First-principles data

monoclinic Cu$_{3}$Ni$_{2}$ [No. 12], +1% (001) biaxial strain
functional: EAM (force field)
strain energy E$_{s}$: 1.477 meV/atom
average in-plane normal stress (+ tensile, − compressive): 1.989 GPa

rhombohedral ZnGeN$_{2}$ [No. 160]
functional: PET-MAD-S 1.6+D3(BJ) (machine-learned potential)
c$_{44}$: 79.08 GPa
ν$_{H}$: 0.271
polycrystalline longitudinal sound velocity: 6.862 km s⁻¹
isotropic aggregate V$_{S}$: 3.848 km s⁻¹
Θ$_{D}$ (elastic): 566.7 K

rhombohedral MoTa$_{3}$Se$_{6}$ [No. 146]
functional: r²SCAN
remark: doubtful: the average over energy may be far from the value at the Fermi level itself, and can even change the other way
electronic DOS in a window of about ±0.2 eV centered on the Fermi energy: 0.599 states/eV per atom

Mg2PdZn [P4/mmm], +1% uniaxial strain along [001]
functional: GGA-PBEsol
remark: doubtful
average Fermi velocity: 9.406 10⁵ m/s

HgV2P4O14 [P-1], -1% biaxial strain in the (010) plane
functional: GGA-PBE
remark: doubtful
strain energy E$_{s}$: 1.344 meV/atom
average in-plane normal stress (+ tensile, − compressive): -1.250 GPa

rhombohedral MoTa$_{3}$O$_{6}$ [No. 146]
functional: PET-OMat-S (machine-learned potential)
c$_{44}$: 126.6 GPa
ν$_{H}$: 0.426

tetragonal GaBiPbTe$_{4}$ [No. 119]
functional: MACE-MPA-0 (machine-learned potential)
cell volume per atom: 35.0 Å³ per atom

MgZn2Te3 [P3m1], at 2 GPa
functional: mBJ
theoretical min. direct gap: 2.524 eV

tetragonal Cd$_{2}$Ru$_{2}$LaB [No. 123], +4.5% (001) biaxial strain
functional: GGA-PBEsol
electronic DOS in a window of about ±0.2 eV centered on the Fermi energy: 0.509 states/eV per atom
strain energy E$_{s}$: 50.42 meV/atom
average in-plane normal stress (+ tensile, − compressive): 9.572 GPa

InTi$_{2}$C MAX phase
functional: r²SCAN
electronic DOS in a window of about ±0.2 eV centered on the Fermi energy: 0.292 states/eV per atom

GaIn$_{4}$AlTe$_{3}$Se$_{3}$, 2D slab, in-plane ε$_{xx}$ = ε$_{yy}$ = +1.5%
functional: GGA-PBEsol
theoretical min. direct gap: 1.512 eV

BaSb2 [C2/m]
functional: GGA-PBEsol
heat of formation: -0.67 eV atom⁻¹